[r²SCAN with spin–orbit coupling] rhombohedral InTe (No. 160) (remark: The undoped crystal's own electrons and holes change the coefficient by 10 μV/K or more up to 10¹⁸ per cm³ at 900 K, and the second set's often at heavier doping and lower temperature too. Those values hang on the gap, and on giving electrons and holes the same relaxation time. r2SCAN usually makes a gap too narrow. HSE06 gives these bands a gap of 0.90 eV): σaa/τ at zero doping and T = 300 K = 4.1e-06 ×10¹⁸ per Ω m s, intrinsic c-axis conductivity normalised by the relaxation time τ at room temperature = 1.2e-05 ×10¹⁸ per Ω m s
[r²SCAN with spin–orbit coupling] rhombohedral As8Te9 (No. 166) (remark: The undoped crystal's own electrons and holes change the coefficient by 10 μV/K or more up to 10¹⁹ per cm³ at 300 K, up to 10²⁰ at 600 K and up to 10²⁰ at 900 K, and the second set's often at heavier doping and lower temperature too. Those values, of which some even have their sign reversed, hang on the overlap, and on giving electrons and holes the same relaxation time. r2SCAN can close a real gap. HSE06 gives these bands no gap): intrinsic c-axis conductivity normalised by the relaxation time τ at room temperature = 1.0 ×10¹⁸ per Ω m s
[r²SCAN with spin–orbit coupling] orthorhombic Ca2MgSb2 (No. 36) (remark: The undoped crystal's own electrons and holes change the coefficient by 10 μV/K or more up to 10¹⁸ per cm³ at 900 K, and the second set's often at heavier doping and lower temperature too. Those values hang on the gap, and on giving electrons and holes the same relaxation time. r2SCAN usually makes a gap too narrow. HSE06 gives these bands a gap of 0.85 eV): σaa/τ at zero doping and T = 300 K = 2.3e-06 ×10¹⁸ per Ω m s, intrinsic b-axis conductivity normalised by the relaxation time τ at room temperature = 8.8e-07 ×10¹⁸ per Ω m s, intrinsic c-axis conductivity normalised by the relaxation time τ at room temperature = 1.7e-06 ×10¹⁸ per Ω m s
[r²SCAN with spin–orbit coupling] monoclinic PdGeS3 (No. 12) (remark: The undoped crystal's own electrons and holes change the coefficient by 10 μV/K or more up to 10¹⁸ per cm³ at 900 K, and the second set's often at heavier doping and lower temperature too. Those values hang on the gap, and on giving electrons and holes the same relaxation time. r2SCAN usually makes a gap too narrow. HSE06 gives these bands a gap of 2.22 eV): conductivity-to-relaxation-time ratio (undoped, most conductive direction, 600 K) = 2.8e-05 ×10¹⁸ per Ω m s, intrinsic conductivity per relaxation time σ/τ at 600 K along the second most conductive axis = 2.1e-05 ×10¹⁸ per Ω m s
[HSE06 with spin–orbit coupling] trigonal Nb3TeCl7 (No. 164) (remark: The electrons are so heavy that they may hop rather than move in bands, which the calculation assumes): intrinsic c-axis conductivity normalised by the relaxation time τ at 900 K = 0.00020 ×10¹⁸ per Ω m s
[r²SCAN with spin–orbit coupling] BiGa2S4 (P4/nnc): intrinsic σ/τ at 900 K = 2.4e-05 ×10¹⁸ per Ω m s
[HSE06 with spin–orbit coupling] SrNb2O4 (Pbcm): σaa/τ at zero doping and T = 900 K = 6.6e-05 ×10¹⁸ per Ω m s, intrinsic b-axis conductivity normalised by the relaxation time τ at 900 K = 6e-05 ×10¹⁸ per Ω m s, intrinsic c-axis conductivity normalised by the relaxation time τ at 900 K = 6.7e-05 ×10¹⁸ per Ω m s
[r²SCAN with spin–orbit coupling] BaMg2Sn2 (P4/nmm) (remark: The undoped crystal's own electrons and holes change the coefficient by 10 μV/K or more up to 10²¹ per cm³ at 300 K, up to 10²¹ at 600 K and up to 10²¹ at 900 K, and the second set's often at heavier doping and lower temperature too. Those values, of which some even have their sign reversed, hang on the overlap, and on giving electrons and holes the same relaxation time. r2SCAN can close a real gap. HSE06 gives these bands no gap): intrinsic c-axis conductivity normalised by the relaxation time τ at room temperature = 7.0 ×10¹⁸ per Ω m s, intrinsic c-axis conductivity normalised by the relaxation time τ at 600 K = 7.1 ×10¹⁸ per Ω m s, intrinsic c-axis conductivity normalised by the relaxation time τ at 900 K = 7.3 ×10¹⁸ per Ω m s
[HSE06 with spin–orbit coupling] tetragonal Cd5OS4 (No. 119): intrinsic σ/τ at 900 K = 0.00016 ×10¹⁸ per Ω m s
[HSE06 with spin–orbit coupling] monoclinic AgPSe3 (No. 12): intrinsic σ/τ at 900 K = 0.0014 ×10¹⁸ per Ω m s
[r²SCAN with spin–orbit coupling] Bi5Nb3O15 (Pnc2) (remark: The holes are so heavy that they may hop rather than move in bands, which the calculation assumes): σaa/τ at zero doping and T = 900 K = 1.1e-07 ×10¹⁸ per Ω m s, intrinsic c-axis conductivity normalised by the relaxation time τ at 900 K = 0.00018 ×10¹⁸ per Ω m s
[r²SCAN with spin–orbit coupling] Mg6CdZnO8 (P4/mmm): intrinsic σ/τ at 900 K = 1.8e-05 ×10¹⁸ per Ω m s
[HSE06 with spin–orbit coupling] monoclinic Bi2Se3 (No. 11): intrinsic σ/τ at room temperature = 1.6e-05 ×10¹⁸ per Ω m s
[r²SCAN with spin–orbit coupling] orthorhombic Sr2Si (remark: The undoped crystal's own electrons and holes change the coefficient by 10 μV/K or more up to 10¹⁸ per cm³ at 600 K and up to 10¹⁹ at 900 K, and the second set's often at heavier doping and lower temperature too. Those values, of which some even have their sign reversed, hang on the gap, and on giving electrons and holes the same relaxation time. r2SCAN usually makes a gap too narrow): intrinsic σ/τ at room temperature = 1.1e-05 ×10¹⁸ per Ω m s
[r²SCAN with spin–orbit coupling] rhombohedral InS (No. 160): intrinsic σ/τ at 600 K = 2.3e-05 ×10¹⁸ per Ω m s
[HSE06 with spin–orbit coupling] rhombohedral GaAlSbAs (No. 160): intrinsic σ/τ at room temperature = 0.28 ×10¹⁸ per Ω m s, intrinsic σ/τ at 600 K = 0.92 ×10¹⁸ per Ω m s, intrinsic σ/τ at 900 K = 1.9 ×10¹⁸ per Ω m s
[HSE06 with spin–orbit coupling] orthorhombic BiGaS3 (No. 40): σaa/τ at zero doping and T = 900 K = 5.6e-05 ×10¹⁸ per Ω m s, intrinsic b-axis conductivity normalised by the relaxation time τ at 900 K = 3.7e-05 ×10¹⁸ per Ω m s, intrinsic c-axis conductivity normalised by the relaxation time τ at 900 K = 1.8e-05 ×10¹⁸ per Ω m s
[HSE06 with spin–orbit coupling] As2Te2Se (R-3m): intrinsic σ/τ at room temperature = 1.5e-05 ×10¹⁸ per Ω m s
[HSE06 with spin–orbit coupling] FeAs4 (C2/m): intrinsic σ/τ at room temperature = 4.9e-06 ×10¹⁸ per Ω m s
[r²SCAN with spin–orbit coupling] rhombohedral Zn2In2S5 (No. 160) (remark: The undoped crystal's own electrons and holes change the coefficient by 10 μV/K or more up to 10¹⁹ per cm³ at 600 K and up to 10¹⁹ at 900 K, and the second set's often at heavier doping and lower temperature too. Those values, of which some even have their sign reversed, hang on the gap, and on giving electrons and holes the same relaxation time. r2SCAN usually makes a gap too narrow. HSE06 gives these bands a gap of 0.85 eV): intrinsic c-axis conductivity normalised by the relaxation time τ at 900 K = 0.48 ×10¹⁸ per Ω m s
[r²SCAN with spin–orbit coupling] monoclinic CsAuCl4 (No. 15): conductivity-to-relaxation-time ratio (undoped, most conductive direction, 900 K) = 0.00011 ×10¹⁸ per Ω m s
[HSE06 with spin–orbit coupling] In2O3 (Pnma): σaa/τ at zero doping and T = 900 K = 0.00049 ×10¹⁸ per Ω m s, intrinsic b-axis conductivity normalised by the relaxation time τ at 900 K = 0.00048 ×10¹⁸ per Ω m s, intrinsic c-axis conductivity normalised by the relaxation time τ at 900 K = 0.00042 ×10¹⁸ per Ω m s
[r²SCAN with spin–orbit coupling] orthorhombic Zr6O11 (No. 25) (remark: The undoped crystal's own electrons and holes change the coefficient by 10 μV/K or more up to 10¹⁸ per cm³ at 600 K and up to 10¹⁹ at 900 K, and the second set's often at heavier doping and lower temperature too. Those values hang on the gap, and on giving electrons and holes the same relaxation time. r2SCAN usually makes a gap too narrow. HSE06 gives these bands a gap of 1.15 eV): intrinsic σ/τ at room temperature = 7.5e-06 ×10¹⁸ per Ω m s
[HSE06 with spin–orbit coupling] AgV3O8 (P21/m): conductivity-to-relaxation-time ratio (undoped, most conductive direction, 900 K) = 0.00012 ×10¹⁸ per Ω m s, intrinsic conductivity per relaxation time σ/τ at 900 K along the second most conductive axis = 1.6e-05 ×10¹⁸ per Ω m s, undoped electrical conductivity over relaxation time along the third principal axis at 900 K = 7.3e-06 ×10¹⁸ per Ω m s